Calculated properties

According to LAK, Y3TiO in Pm-3m has a DOS within ~0.2 eV of EF of 0.759 states/eV per atom, an electron spin polarization in an energy window around EF of -30.94 % and a maximum local spin moment of 1.440 μB.
At the BLYP level, Ir5Co in C2/m, monoclinic (spins 120° spiral) shows a net magnetic moment μ of 0.00 μB per atom.